{"formula": "Fe3Co2", "sg": "I4/mmm, #139", "case": "(001)-oriented surface, 14.1 Å film", "xc": "DFT (LDA)", "calculated bandgap energy [eV]": 0.00}
{"formula": "CaIrNi", "sg": "C2/m, #12", "case": "neutral vacant iridium site, 36-atom cell", "xc": "DFT (r2SCAN)", "mean outward relaxation of the nearest neighbours around the defect [angstrom]": 0.053, "largest displacement magnitude among host-lattice atoms [angstrom]": 0.118}
{"formula": "Sn3Pt2S10", "sg": "P-3m1, #164", "case": "neutral tin self-interstitial, 45-atom cell", "xc": "r²SCAN+D3(BJ)", "remark": "doubtful", "net spin magnetic moment per cell [Bohr magnetons]": 0.229, "highest spin magnetic moment among all atomic sites [Bohr magnetons]": 0.019}
{"formula": "Te2SeO7", "sg": "Pmn21, #31", "case": "ultrathin sheet, 1 layer", "xc": "MS-B86bl", "electron affinity [eV]": 4.66}
{"formula": "YZnGe", "sg": "P63/mmc, #194", "case": "aluminum substituting for zinc, 1 in 12", "xc": "DFT-PBEsol", "density of electronic states g(E) within roughly 0.4 eV on either side of the Fermi level [states/eV per atom]": 0.266}
{"formula": "Sr4MgZnSb3As", "sg": "Cm, #8", "xc": "DFT (r2SCAN)", "electron effective mass m* [m₀]": 0.31}
{"formula": "MgLaAu2Zn2", "sg": "P-3m1, #164", "case": "(11-20)-oriented surface, 4.5 Å film", "xc": "AM05", "work function Φ [eV]": 3.53}
{"formula": "Au3In4", "sg": "I-43d, #220", "case": "copper substituting for gold, 1 in 12", "xc": "DFT-PBEsol", "substitution energy E_sub [eV]": 0.78}
{"formula": "MgCu2SnTe4", "sg": "P-42m, #111", "xc": "v2-sregTM", "remark": "doubtful: the average over energy may be far from the value at the Fermi level itself, and can even change the other way", "density of electronic states g(E) within roughly 0.4 eV on either side of the Fermi level [states/eV per atom]": 0.201}
{"formula": "BaSrCuO3", "sg": "C2/c, #15", "xc": "MACE-MPA-0 (machine-learned potential)", "volume [Å³ per atom]": 16.3}
{"formula": "L12 CoPt3", "case": "copper substituting for cobalt, 1 in 8", "xc": "rev-vdW-DF2", "remark": "doubtful: it includes the strain energy of another functional's geometry", "substitution energy E_sub [eV]": -0.35}
{"formula": "Pd2InO4", "sg": "I41/a", "case": "neutral H interstitial, 28-atom cell", "xc": "AM05", "density of electronic states g(E) within roughly 0.4 eV on either side of the Fermi level [states/eV per atom]": 0.226}
{"formula": "LaHS2", "sg": "P21/m, #11", "case": "neutral vacant sulfur site (next to 4 La), 32-atom cell", "xc": "DFT (r2SCAN)", "calculated maximum bandgap in the neighbourhood of the Fermi energy [eV]": 2.488, "calculated energy separation between the highest filled and lowest empty states [eV]": 0.000}
{"formula": "NbMnRh6", "sg": "P4/mmm, #123", "case": "neutral rhodium-on-manganese antisite defect, 32-atom cell", "xc": "DFT-PBEsol", "density of electronic states g(E) within roughly 0.4 eV on either side of the Fermi level [states/eV per atom]": 0.974, "electron spin polarization in an energy window around EF [%]": 15.36, "net spin magnetic moment per cell [Bohr magnetons]": 9.883, "highest spin magnetic moment among all atomic sites [Bohr magnetons]": 3.303}
{"formula": "CsSrCl3", "sg": "P4/mbm, #127", "case": "(100)-oriented surface, 15.5 Å film", "xc": "BLYP", "electron affinity [eV]": 1.48}
{"formula": "Na3LiTi4Ir4Sn4", "sg": "P-43m", "xc": "DFT-PBEsol", "polycrystalline longitudinal sound velocity [km/s]": 4.863, "speed of sound (shear waves, polycrystal) [km/s]": 2.583, "Debye temperature derived from elastic moduli [K]": 339.8}
{"formula": "MgHfPt2Bi2", "sg": "Fdd2, #43", "xc": "DFT (r2SCAN)", "calculated energy separation between the highest filled and lowest empty states [eV]": 0.000}
{"formula": "La3ScZn4", "sg": "P4/mmm, #123", "xc": "HISS", "density of electronic states g(E) within roughly 0.4 eV on either side of the Fermi level [states/eV per atom]": 0.790}
{"formula": "In3PAsSb", "sg": "Pm", "xc": "PET-MAD-S 1.6+D3(BJ) (machine-learned potential)", "G_VRH [GPa]": 24.51, "E_Hill [GPa]": 64.08, "Voigt-Reuss-Hill Poisson ratio ν_VRH": 0.307, "Vickers hardness (empirical model) [GPa]": 3.701}
{"formula": "Sr2FeO3", "sg": "Immm, #71", "case": "(010)-oriented surface, 7.6 Å film", "xc": "DFT (r2SCAN)", "mean NN distance [angstrom]": 2.123, "slab thickness between the outermost nuclei [angstrom]": 6.176, "minimum interatomic distance [angstrom]": 1.874}
{"formula": "α-MoB2", "sg": "P6/mmm", "case": "neutral B vacancy, 24-atom cell, Mo-rich", "xc": "DFT (r2SCAN)", "ΔEf [eV]": -0.82}
{"formula": "SrPtGa3", "sg": "I4mm, #107", "case": "gold substituting for platinum, 1 in 5", "xc": "SG4", "density of electronic states g(E) within roughly 0.4 eV on either side of the Fermi level [states/eV per atom]": 0.419}
{"formula": "MnCu3Al4", "sg": "P4/mmm", "case": "neutral Al vacancy (14-fold site), 32-atom cell, from the pure elements", "xc": "PET-OMat-S (machine-learned potential)", "ΔEf [eV]": 1.72}
{"formula": "Sc6MnGa5", "sg": "Immm", "case": "(001) surface, 13.9 Å film", "xc": "HISS", "density of electronic states g(E) within roughly 0.2 eV on either side of the Fermi level [states/eV per atom]": 0.245}